Computed values

crystal	system	theory	remark	result
TS2 for cleavage of the Ga–N bond of the GaN model cluster Ga(OH)2(H2O)-NH2 by HCl in water	3 further explicit waters, etchant at 1 mol/L, its parts already together, a path on which the metal first binds the new group; at this point: Ga-N breaks	ωB97M-V/SMD//B3LYP-D4	-	Wiberg bond index (WBI) for the Ga-N bond to the departing group 0.10; central Ga atomic charge (IAO) 1.20 e; q_IAO(leaving N) -0.84 e
gaseous BHMeCl⁻	doublet, anion of: chloro(methyl)borane	ωB97X-D3(BJ)	the ion is at best metastable	Hirshfeld atomic charge of B -0.24 e; Hirshfeld (stockholder) charge of the terminal H directly attached to the central B -0.14 e; total Hirshfeld charge of the methyl group -0.28 e; Hirshfeld atomic charge of Cl -0.34 e; Hirshfeld ρ_s(B) 0.70; net Hirshfeld spin population at the lone H ligand of the central B 0.06